First-principles data

At the HISS level, a (001)-oriented surface of NaO2Cl [C2/c] (film thickness 11.4 Å) shows a computed Eg of 5.27 eV.
At the optPBE-vdW level, the neutral Sn vacancy (site 1 of 3) in ordered Sn0.1875Si0.8125 [Cm] (calculated in a cell of 48 atoms) shows a computed occupied-unoccupied gap of 0.000 eV.
According to PET-OMat-S (machine-learned potential), neutral interstitial P in ordered LaP0.5As0.5 [P4/mmm] (32-atom supercell, referenced to the pure elements) has a defect formation energy of 1.26 eV.
According to HSE06 hybrid DFT, BaCd2 [Imma] has a computed Eg of 0.00 eV.
At the HSE12s level, Ca substituting for Ba (6-fold site) in Ba3Cr2O8 [R-3m] (1 in 6) shows a total magnetic moment per cell of 4 μ_B and a maximum local spin moment of 0.883 μ_B.
According to DFT (PBEsol), the (100) surface of Na2UO4 [Pbam] (8.5 Å film) has an EA of 4.05 eV.
At the r2SCAN meta-GGA level, a Si substitutional on B (site 4 of 5) in In2B5N7 [Cm] (on 1 of 15 sublattice sites) (remark: doubtful) shows a substitutional energy of 0.17 eV.
At the r2SCAN+rVV10 level, the (001) surface of GeSi5 [P2/c] (12.3 Å film, hydrogen-capped) (remark: doubtful: the cells may differ in a second way, such as a distortion that only some of them made, so their differences needn't come from the stated change) shows a γ (relative to bulk and molecular H2) of 0.423 J/m².
According to OFR2, a Ti substitutional on Mn in WMn2 intermetallic [Fd-3m] (on 1 of 16 sublattice sites) (remark: doubtful: it includes the strain energy of another functional's geometry) has a substitutional energy of 0.51 eV.
At the DFT-LDA level, a free-standing 2D crystal of platinum sulfide (PtS2) [P6_3mc] (number of layers: 2) (remark: doubtful) shows an EA of 5.01 eV.
According to DFT (PBEsol), a (100)-oriented surface of lithium radium silver arsenide (LiRaAgAs2) [I-4m2] (film thickness 9.2 Å) has a N(E) within ~0.2 eV of EF of 0.155 states/eV per atom.
According to r2SCAN meta-GGA, neutral antisite Na on the Bi sublattice in sodium scandium bismuth oxide (NaSc2BiO6) [R3] (calculated in a cell of 40 atoms) has an average displacement of first-nearest-neighbor atoms away from the defect site of 0.185 Å and a largest host-atom relaxation distance of 0.272 Å.